Simulation summary

Task: estimate the r2SCAN meta-GGA result for tetragonal scheelite lutetium niobate (remark: doubtful).
Answer: m_e* 2.30 m0

Task: estimate the DFT-LDA result for MgZnSiGeO6 in No. 8.
Answer: m_e* 0.31 m0

Q: What does DFT (PBEsol) give for Cs3K3TeS2Se3 in R3?
A: The m_e* is 0.40 m0.

Task: estimate the DFT (PBEsol) result for Cd2Hg2Mg3Zn3Se10 in Pm.
Answer: m_e* 0.06 m0

Q: What does r2SCAN meta-GGA give for a sheet of Ga2SeS (remark: doubtful: the result may have an error that comes from the set-up or the analysis)?
A: The m_e* is 0.31 m0.

Task: estimate the SCAN result for Cs4CuAgAs2 in No. 12.
Answer: m_e* 0.43 m0

Q: What does DFT (PBEsol) give for ScGa2CrO6 in No. 146?
A: The m_e* is 0.62 m0.

Q: What does DFT-LDA give for a sheet of AgPbI3 in Cmc21 (2 layers) (remark: doubtful: the result may have an error that comes from the set-up or the analysis)?
A: The m_e* is 0.42 m0.